DFT results

Zn₃HgSTe₃ (No. 156), neutral Te vacancy (V(Te)) (next to 3 Hg and 1 Zn), periodic cell with 32 atoms by DFT-r2SCAN => mean outward shift of the defect site's first shell of neighbours -0.344 Å, largest shift of a host atom 0.726 Å
Co₉WNb₂ (No. 160), neutral Co vacancy (V(Co)) (site 3 of 3), periodic cell with 36 atoms by DFT-r2SCAN => mean outward shift of the defect site's first shell of neighbours -0.019 Å, largest shift of a host atom 0.118 Å